{"formula": "Ca2AgAs", "sg": "No. 225", "xc": "BEEF-vdW", "longitudinal wave speed cL in a polycrystal [km/s]": 4.091, "aggregate shear-wave velocity VS [km/s]": 2.366, "elastic Debye temperature θD [K]": 266.8}